First-principles data

With PBE+D3(BJ), we obtain for MoW$_{3}$Te$_{8}$ (space group Pm) a volume of 24.6 Å³ per atom.
With GFN1-xTB (tight binding), we obtain for HfSi$_{7}$C$_{8}$ (space group P3m1) a volume of 11.9 Å³ per atom.